Calculated properties

| Compound | Space group | Case | Functional | Result |
|---|---|---|---|---|
| ordered Mg0.5Cd0.5SiP2 | I-4 | - | HSE | computed minimum direct band gap 2.11 eV; computed E_gap with SO coupling 2.10 eV |
| AgAlTe2 | I-42d | temperature: 600, bands: hse06, carriers: electrons, doping: 19 | AMSET without the carriers' screening of phonons (r2SCAN's bands fitted to HSE06's, with spin-orbit coupling) | Fröhlich scattering fraction for electrons in the impurity-free crystal at 600 K 91 %; Fröhlich scattering rate for electrons in the pristine material at 600 K 41.6 per ps; n-type Seebeck coefficient S (10¹⁹ cm⁻³, 600 K, AMSET) -158 uV/K |
| InSbS3 | P21/m | - | HSE | computed minimum direct band gap 1.90 eV |
| Ta5GeSi2 | I4/mcm | - | r²SCAN | formation enthalpy -0.6 eV per atom |